Calculated properties

MVS predicts that GeSi2C2Sn (space group P3m1) (+3.6% shear strain between [1-100] and [11-20]) has a N(E) within ~0.2 eV of E<sub>F</sub> of 0.112 states/eV per atom.
HSE06 hybrid DFT gives cubic Ta<sub>2</sub>NbIr (space group Fm-3m) a volume per atom of 16.6 Å³ per atom.
rVV10 predicts that 3R-WS<sub>2</sub> (space group R3m) (shear strain of +2.4% between the [11-20] and [1-100] directions) has a strain energy per atom of 2.891 meV per atom and a tangential stress of 2.078 GPa.
DFT (PBEsol) predicts that triclinic Bi<sub>4</sub>O<sub>7</sub> (space group P-1) ((001) biaxial strain, ε = -1%) has a strain energy per atom of 1.492 meV per atom and a ⟨σ<sub>∥</sub>⟩ (tension positive) of -1.584 GPa.